At the RPBE on r²SCAN geometries level, one impact of a neutral 5 eV Cl atom on clean Mo(110) surface (normal incidence, impact parameter 0.87 Å to a topmost Mo and 0.84 Å to a second Mo 2.1 Å below the top, T = 0 K) (remark: not checked against measurements; one trajectory, not a mean) shows a lasting energy change (of the relaxed slab holding the Cl and whatever left it, at rest, over the untouched slab and the free projectile) of -3.70 eV.
At the DFT-r2SCAN level, an H atom (neighbours Ga at 1.58 Å (which has 3 O), Zn at 2.02 Å (3 O), Zn at 2.15 Å (4 O); nearest O at 2.37 and 2.72 Å) at an O vacancy holding one H (charge -1; as H on metal; the missing O was bonded to 1 Ga and 3 Zn; nearest metals Ga at 1.8 Å, Zn at 2.0 Å, Zn at 2.0 Å, Zn at 2.6 Å and In at 3.3 Å) in amorphous In-Ga-Zn-O (In:Ga:Zn = 1:3:6) (remark: such values missed their lab check, which had only other elements; a learned potential made the glass; it may ionize in a larger cell; metals trap two of the electrons, and in HSE06 such forms are almost never as stable as charge +1) shows a quadrupole coupling C_Q of ²H of 0.073 MHz and a field-gradient asymmetry η of 0.27.
According to HSE06 on r²SCAN geometries, an O atom (bonded to 2 In and 1 Ga; 2.50 Å from the defect) at an O vacancy holding one H (charge -1; as H on metal; the missing O was bonded to 2 In and 2 Zn; nearest metals In at 1.7 Å, Zn at 1.9 Å, In at 2.1 Å, Zn at 2.4 Å and Ga at 3.4 Å) in amorphous InGaZnO4 (cooled at 3 K/ps) (remark: such values missed their lab check; a learned potential made the glass; it may ionize in a larger cell; metals trap two of the electrons, and in HSE06 such forms are almost never as stable as charge +1) has a quadrupole coupling C_Q of ¹⁷O of 5.66 MHz.
At the r²SCAN+rVV10//rev-vdW-DF2 level, an adlayer of atomic Ni on Ni/Si-terminated NiSi(010) (axes b < a < c) (1.16 nm² of surface per periodic cell) (remark: not checked against measurements; the surface itself rearranges; at best metastable in rev-vdW-DF2; lies above a mixture of thinner and denser layers in rev-vdW-DF2) shows a mean formation energy per adsorbate (10.4 per nm², against Ni(s)) of -0.09 eV.
According to HSE06 ΔSCF on r²SCAN+rVV10 geometries, a C atom (in CH3AlCl; bonded to 3 H and Al) of reacted AlMe2Cl (split into CH3AlCl2 (with Cl from the slab, on Cl) and CH3 (on Si)) on α-cristobalite SiO$_{2}$(101) at a surface chlorine coverage of 4.9 nm⁻² (coverage = 0.61/nm2) (remark: not checked against measurements; other products may be lower) has a core-level C 1s binding-energy shift (relative to C bonded to 3 H and Al in gaseous AlMe2Cl) of -0.79 eV.
According to DD-PBE0, oxygen vacancy in amorphous In–Sn–O (In:Sn = 5:1) (remark: a learned potential made the glass; not checked against measurements; only 5 of 24 sites gave a value; in r2SCAN it would probably ionise first at most sites; a larger cell would probably lower r2SCAN's barrier at most sites) has a standard deviation over sites of the lowest single-hop barrier (charge 0, the vacancy moves) of 0.37 eV.
At the TASK level, a near-interface V_O–H complex for HfO$_{2}$/SiO$_{2}$ on Si(001) in model 2 (d = 0.0 Å into Si, interface 1: upper Si(001)/SiO$_{2}$) (remark: one site in one model; shallow levels aren't counted) shows a stable charge with the Fermi level at the VBM of Si of 1 e and a stable charge with the Fermi level at the CBM of Si of -1 e.
At the DFT-r2SCAN level, AlAs in F-43m (under a constant hydrostatic pressure of 4 GPa, in tension along [111], other stresses relaxed, stress and strain counted from the hydrostatic state) shows a volume change (at 15% tensile strain) of 9.7 %, a volume change (at 17.5% tensile strain) of 11.8 %, a volume change (at 20% tensile strain) of 14.1 % and a volume change (at 22.5% tensile strain) of 16.5 %.
According to DFT-PBEsol, interstitial H at the coincidence interface of IrAl(110) with O-terminated α-quartz SiO2(0001) (one solute atom per 1.27 nm², matched at 10:6 surface cells, rotated by 0°, SiO2 strained by 1.4% and -0.6%) (remark: the same calculation in r2SCAN missed its lab check; an idealized interface, with no sites tried inside the SiO2; the partner has distorted; the fracture surfaces are metastable; the conductor would break within itself first; the bare oxygen-rich face may have a lower form) has a Rice-Wang change in the work of separation per solute atom (negative if embrittling) (solute on the IrAl fracture surface) of 0.14 eV.
At the r²SCAN on r²SCAN+rVV10 geometries level, a surface Al atom (bonded to 6 Ru and 4 Al, and to 2 C of the adsorbate; 0.2 Å below the adsorbate-free surface's top heavy atom) beside intact adsorbed (benzene)(1,3-cyclohexadiene)ruthenium on clean (110)-oriented RuAl surface (coverage = 1.00/nm2) (remark: partly dissociated, with a bond stretched by over 18%; at best metastable, as a reacted form is lower) shows a Bader charge of Al (ground state) of 2.05 e and a Bader charge of Al (with the core hole, counting its charge) of 0.76 e.
At the DFT-r2SCAN level, a freestanding 1.45 nm thick membrane with (010) surface orientation, made of PtSi in Pnma, No. 62 (8-layer slab at 300 K, current in the [001] direction) (remark: not checked against measurements) shows a ballistic conductance per width (Fermi level shifted by -0.2 eV) of 5.35 G₀/nm, a ballistic conductance per width (Fermi level shifted by -0.1 eV) of 5.88 G₀/nm, a ballistic conductance per width (Fermi level shifted by +0.1 eV) of 6.00 G₀/nm and a ballistic conductance per width (Fermi level shifted by +0.2 eV) of 5.93 G₀/nm.
According to r²SCAN+rVV10//rev-vdW-DF2, the reaction CH3CH(CH3)OH* → CH3CH(CH2)OH* + H* on Rh(111) precovered with 3.0 CH2CHCH2 per nm² (1.01 nm² cell) (remark: the same calculation in rev-vdW-DF2 missed its lab check on clean surfaces' barriers; the slab's lower magnetic state isn't used) has an activation barrier from the adsorbed reactant of 0.79 eV.
At the r²SCAN+rVV10 level, a wurtzite-phase Al$_{0.67}$Sc$_{0.33}$N(0001) layer between two molybdenum (110) contacts held at the same potential (8 cation planes thick, ordered alloy with zigzag chains of the rarer cation, bcc Mo strained to fit the film, abrupt single-domain model, with W in place of the metal of the electrode's first plane at its top interface, polarized toward the top interface, at the interface that the polarization points toward) (remark: not checked against measurements) shows an areal density of contacts from the film's Sc to the electrode's W of 16.9 per nm², a shortest length of contacts from the film's Sc to the electrode's W of 2.79 Å and a mean length of contacts from the film's Sc to the electrode's W of 3.49 Å.
According to ωB97M-V/SMD//B3LYP-D4, the first intermediate along the reaction coordinate for breaking the Si-N bond of Si(OH)$_{3}$-NH$_{2}$ (a cluster representing silicon nitride) with OH⁻ in aqueous medium (2 further explicit waters, etchant at 1 mol/L, associative path; at this point: adduct) has a Si-N Wiberg bond order (bond to the leaving group) of 0.69, an intrinsic atomic orbital charge on the central Si of 1.83 e and an intrinsic atomic orbital charge on the leaving N of -1.02 e.
According to HSE06 on r²SCAN geometries, an O atom (bonded to 2 In and 2 Ga; to 1 In and 2 Ga without the defect; 2.56 Å from the defect) at an O vacancy holding one H (charge -1; as H on metal; the missing O was bonded to 1 In, 1 Ga and 1 Zn; nearest metals In at 1.9 Å, Ga at 2.0 Å, Zn at 2.4 Å, In at 2.5 Å and Ga at 3.0 Å) in amorphous In-Ga-Zn-O (In:Ga:Zn = 3:2:1) (remark: such values missed their lab check; a learned potential made the glass; it may ionize in a larger cell; metals trap two of the electrons, and in HSE06 such forms are almost never as stable as charge +1; includes a lasting rearrangement of the glass) has a quadrupole coupling C_Q of ¹⁷O of 1.65 MHz.
At the LDA on r²SCAN+rVV10 geometries level, an isolated GaN(0001) slab of 7 cation planes built from the P6_3mc wurtzite phase (p(2×2), +P face capped with 3 OH⁻ and −P face with 3 H⁺, 1 Y on Ga sites per 35 Å², dopants in the central layers) (remark: not checked against measurements; sensitive to the arrangement of H; its sign can depend on which middle layer the dopants took) shows a change on doping in the vacuum-level step (polarization's positive face minus polarization's negative face) of -0.08 eV.
At the HSE06 on r²SCAN geometries level, an O atom (bonded to 3 In and 1 Ga at 2.06 to 2.26 Å) in amorphous ternary oxide containing indium and gallium in a mole ratio of 1 to 5 (defect-free quenched configuration #8) (remark: such values missed their lab check; a learned potential made the glass; the sign means little, as η is near 1) shows a quadrupole coupling C_Q of ¹⁷O of -2.08 MHz.
At the r²SCAN+rVV10 level, La,Sc-codoped polar orthorhombic (Pca2_1) ZrO$_{2}$ with La on 3.12% and Sc on 3.12% of the cation sites and compensating vacancies on 1.56% of the O sites (fully relaxed Zr$_{30}$LaScO$_{63}$ supercell, one special quasi-random structure) shows an effective coordination number of O of 3.4 and a mean bond length of O of 2.146 Å.
According to DFT-r2SCAN, the O atom (of those within 4 Å) whose 1s level changes most at interstitial H (charge -1) in amorphous ternary oxide containing indium and zinc in a mole ratio of 5 to 1 (remark: such values missed their lab check; a learned potential made the glass; some sites aren't minima in HSE06; some sites include a lasting rearrangement of the glass; most sites probably have a lower form) has a size of the quadrupole coupling C_Q of ¹⁷O (mean over the 7 sites where it's bonded to 4 In) of 2.84 MHz.
At the PBEsol ΔSCF on r²SCAN geometries level, an Al atom (bonded to 5 O at 1.90 to 1.97 Å and 1 F at 1.91 Å; bonded to the added F; 4.0 Å into the amorphous Al2O3 from the electrode's outer plane) at F on O's site (2.1 Å into the amorphous Al2O3 from the electrode's outer plane) in a stack of metal-insulator-metal stack (amorphous Al$_{2}$O$_{3}$, TaN(001) electrodes, O excess of 4.8 atoms/nm²) (remark: atoms' shifts narrowly missed their lab check; one small model of the interface; the stack has a lower, rebuilt form; the oxide's binding energies are probably too high) shows a core-level Al 2p binding energy (from the Fermi level, calibrated to one measured line) of 76.02 eV.
At the r²SCAN on r²SCAN+rVV10 geometries level, a surface O atom (bonded to 2 La, and to Ti of the adsorbate; 0.1 Å below the adsorbate-free surface's top heavy atom) beside the adsorbed product of the step O-H* + Ti(NMe2)4 → O-Ti(NMe2)3* + HNMe2 on hydroxylated hexagonal La2O3(0001), with 10.0 OH per nm² (coverage 0.83 per nm²) (remark: one of several forms of this termination; the surface is metastable, as it has a lower form; the product may have lower forms; a little less sure, as it converged slowly) shows a Bader charge of O (with the core hole, counting its charge) of -0.77 e.
According to DFT-HSE06, an interstitial arsenic atom in BiSbTe$_{3}$ in P2/m, No. 10 (ordered alloy, chemical potentials referenced to the elemental phases) (remark: an unsure finite-size correction; a lower state may be missing; not checked against measurements) has a formation energy with Fermi level in mid gap of 1.75 eV, a most stable charge with Fermi level in mid gap of 3 e, a formation energy with Fermi level at valence band top (charge +3) of 0.80 eV and a formation energy with Fermi level at valence band top (charge -1) of 2.15 eV.
At the DFT-r2SCAN level, an O atom (bonded to 4 Zn; 2.78 Å from the defect) at an O vacancy holding one H (charge -1; as H on metal; the missing O was bonded to 2 Ga and 1 Zn; nearest metals Ga at 1.4 Å, Ga at 1.6 Å, Zn at 1.7 Å, Zn at 3.2 Å and Zn at 3.3 Å) in amorphous ternary oxide containing gallium and zinc in a mole ratio of 1 to 5 (remark: not checked against measurements; a learned potential made the glass; it may ionize in a larger cell; metals trap two of the electrons, and in HSE06 such forms are almost never as stable as charge +1; without the cell's charged background, about 0.2 eV higher per unit of positive charge; with the core hole its sign may differ) shows an initial-state O 1s binding-energy shift (relative to its element's mean in the defect-free film) of -0.28 eV and an initial-state O 1s binding-energy shift (relative to the same atom without the defect) of -0.04 eV.
At the r²SCAN-D4//ωB97X-D3(BJ) level, the reactant complex of the gas-phase ligand exchange CoCl2 + Zn(C2H5)2 → Co(C2H5)Cl + Zn(C2H5)Cl (quartet) (remark: not checked against measurements) shows an enthalpy at 298 K relative to the separated reactants of -46.0 kJ/mol.
At the r²SCAN+rVV10 level, a C atom (bonded to O and 2 C) of intact adsorbed hexafluoroacetylacetone (enol) on hydroxylated m-HfO$_{2}$(001) at a bridging OH coverage of 7.6 nm⁻² (coverage = 0.95/nm2) (remark: at best metastable, as a reacted form is lower) shows a bond length C-O of 1.31 Å, a shortest bond length C-C of 1.35 Å, a longest bond length C-C of 1.53 Å and a height above the adsorbate-free surface's top heavy atom of 1.8 Å.
At the r²SCAN with a full core hole level, the O atom (of those within 4 Å) whose 1s level changes most at an O vacancy (charge 0) in amorphous In-Ga-Zn-O (In:Ga:Zn = 10:1:1) (remark: such values missed their lab check; a learned potential made the glass; some sites may ionize in a larger cell; some sites aren't minima in HSE06; some sites include a lasting rearrangement of the glass) shows a scatter (1σ) of the shift of the centroid of the O K-edge absorption (over 26 sites) of 0.24 eV, a shift of the centroid of the O K-edge absorption (relative to the same atom without the defect, mean over the 4 sites where it's bonded to 2 In and 1 Ga) of 0.04 eV, a shift of the centroid of the O K-edge absorption (relative to the same atom without the defect, mean over the 6 sites where it's bonded to 3 In) of -0.09 eV and a shift of the centroid of the O K-edge absorption (relative to the same atom without the defect, mean over the 8 sites where it's bonded to 4 In) of -0.17 eV.
According to ωB97M-V/C-PCM//B3LYP-D4, the aqueous cleavage of the Si-C bond of Si(OSiH3)(OH)2-CH3 (a cluster model of a low-k organosilicate) by OH⁻ with N(CH3)4⁺ (3 further explicit waters, etchant at 1 mol/L, its parts already together, associative path) (remark: this method missed its lab check; the change with temperature is unreliable; B3LYP-D4 and ωB97M-V disagree, so the saddle may be misplaced) has a log10 of the Eyring rate per bond in s⁻¹ (80 °C, 1 mol/L of preassociated etchant) of -5.8.
According to HSE06+D3(BJ), an O vacancy near the interface of amorphous HfO$_{2}$ on single-layer WS$_{2}$ (interface 2, depth 3.0 Å into a-HfO$_{2}$, 4 hafnium neighbors) (remark: one site in one model; one charge is only metastable; a nearby site is lower; a lower state of another sort isn't counted; a lower structure may be missing; this method missed its lab check; includes rebonding) has a vertical level above valence band of monolayer WS2 (charge +1 to +2) of 0.71 eV, a relaxation energy after the vertical transition (charge +1 to +2) of 1.52 eV and a mass-weighted displacement ΔQ between the charge states (+2/+1) of 10.3 amu^½ Å.
At the DFT-HSE06 level, substitutional silver in Ge (at the measured lattice, charge -2, spin 1/2, about Cs symmetry, nucleus: Ag with 4 Ge at 2.43 to 2.48 Å, part of the defect, 2.48 Å from the atom with the most spin) (remark: probably depends on the cell's size; sensitive to the k-mesh) shows a net spin on the atom (in its Voronoi cell) of 0.141 electrons, a net s spin on the atom (in its PAW sphere) of -0.001 electrons, a net p spin on the atom (in its PAW sphere) of 0.021 electrons and a net d spin on the atom (in its PAW sphere) of 0.042 electrons.
At the r²SCAN-D4//ωB97X-D3(BJ) level, the reactant complex of the gas-phase ligand exchange Rh(C2H4)2(acac) + AlCl3 → Rh(C2H4)2Cl + Al(acac)Cl2 (singlet; acac: acetylacetonate) (remark: not checked against measurements) shows an enthalpy at 298 K relative to the separated reactants of -130.5 kJ/mol.
At the r²SCAN-D4//rev-vdW-DF2 level, solid Fe(C17H29)(P5) (C17H29 has SMILES CC(C)(C)c1cc(C(C)(C)C)[c-](C(C)(C)C)c1) (molecular crystal, SG P21/c, 4 f.u./primitive cell) (remark: the same calculation in rev-vdW-DF2 missed its lab check on differences between like compounds) shows a static sublimation energy (no vibrations) of 117.1 kJ/mol, a sublimation enthalpy at 298 K (estimated as the static energy minus 2RT) of 112.2 kJ/mol and a D4 dispersion part of the static sublimation energy of 85.7 kJ/mol.
According to ωB97X-D3(BJ) (ωB97X-V for some structures), the post-reaction adduct of the vapor-phase protonolysis Co(CH$_{2}$CHCH$_{2}$)(CO)$_{3}$ + HN(CH$_{3}$)$_{2}$ → Co(N(CH$_{3}$)$_{2}$)(CO)$_{3}$ + CH$_{3}$CHCH$_{2}$ (singlet spin state) has an entropy at 298 K and 1 bar relative to the separated reactants of -173.0 J/(mol K).